compound & space group & case & theory & result \\
\hline
InP (indium monophosphide) & F-43m, cubic & interstitial Cu at the core of the 90° Shockley partial dislocation with P core atoms, Burgers vector 1/6⟨112⟩, line along ⟨110⟩, glide plane (111), core structure: glide set, with the double-period reconstruction, one defect per 16.7 Å of line & r2SCAN meta-GGA & distance from Cu to its nearest atom (in the bulk, charge +1) 2.38 Å; Löwdin charge of Cu (in the bulk, charge +1) 0.81 e \\
Zr & P63/mmc & Cu on Zr's site at the prismatic ⟨a⟩ edge dislocation, Burgers vector 1/3⟨11-20⟩, line along [0001], glide plane (1-100), one defect per 10.2 Å of line & DFT (PBEsol) & distance from Cu to its nearest atom (at the core) 2.71 Å; Löwdin charge of Cu (at the core) 0.58 e; distance of its best site from the core's centre 1.7 Å; excess Voronoi volume of its best site in the clean core -4.2 % \\